Within hybrid DFT (HSE06), chromium-site aluminum (AlCr) in CaLa₂CrO₆ [R-3, No. 148] (1/4 substitution) is found to have a total spin magnetic moment of the cell of 5 μB and a largest atomic spin magnetic moment of 1.760 μB.

Cesium-site barium (BaCs) in CsYMnBr₆ [P312, No. 149] (1/6 substitution) was studied in r2SCAN+rVV10, where its total spin magnetic moment of the cell equals 29 μB and its largest atomic spin magnetic moment equals 4.514 μB.

Within MS0, a neutral sodium-on-iron antisite defect (NaFe) in NaAcFeH₆ [P3m1, No. 156] (simulation box of 54 atoms) is found to have a total spin magnetic moment of the cell of 1 μB and a largest atomic spin magnetic moment of 0.430 μB.

Phosphorus-site selenium (SeP) in LaFe₂PN [Cmcm, No. 63] (1/6 substitution) was studied in DFT (PBEsol) (remark: doubtful: the cells may be in different spin or electronic states, so their differences needn't come from the stated change), where its total spin magnetic moment of the cell equals 0.518 μB.